Computed values

PBEsol predicts that a Si atom occupying a Ga lattice site (Si_Ga) in Th2GaH4 [I4/mcm] (substituted fraction x = 1/6) (remark: doubtful: the average over energy may be far from the value at the Fermi level itself, and can even change the other way) has a DOS near EF (about ±0.4 eV) of 0.288 states/eV per atom.